According to r²SCAN, monoclinic LaTaO4 (P21/c) has a shear modulus of 60 GPa and a Young's modulus of 157 GPa.
According to r2SCAN+rVV10, Mg₂ZnTeO₆ (No. 33) has a shear modulus of 62 GPa and a Young's modulus of 163 GPa.
At the r²SCAN level, Zr₆N₅ (No. 12) shows a shear modulus of 124 GPa and a Young's modulus of 315 GPa.
According to r2SCAN+rVV10, In₂SiO₅ (No. 2) has a shear modulus of 67 GPa and a Young's modulus of 172 GPa.